DFT results

amorphous SiO2 with 4.1 OH per nm², reaction O-H* + WCl5 → O-WCl4* + HCl at a full inhibitor layer of bis(dimethylamino)dimethylsilane (bound by SiMe2(NMe2)2 + H* → SiC4H12N* + C2H7N; 2.1 per nm²), less one molecule per cell,, 1.45 nm² cell, gas at 10 Pa by transition-state theory on optB88-vdW//r2SCAN+rVV10 (remark: not checked against measurements; one patch of a glass that a learned potential made; the reference layer relaxed to a lower form; the slab has a lower form; with estimated vibrations) -> log10 of the net turnover frequency in s⁻¹ at 250 °C, neglecting competing reactions 0.1, log10 of the net turnover frequency in s⁻¹ at 400 °C, neglecting competing reactions -0.1, log10 of the net turnover frequency in s⁻¹ at 550 °C, neglecting competing reactions -0.1